Si: the Si(001) surface with 2 Br and 1 H added, and 2 Si removed, structure d202ae by PBEsol -> energy relative to the starting structure 0.21 eV
configuration 837259 of the (+1 F, +1 La, +1 O, −1 Hf) defect with charge −2 in m-HfO2 by PBEsol -> energy relative to the starting structure 0.33 eV